Calculated properties

According to DFT-PBEsol, AgAlSiTe₂Se₂ in #1 has a volume of 27.2 Å³ per atom.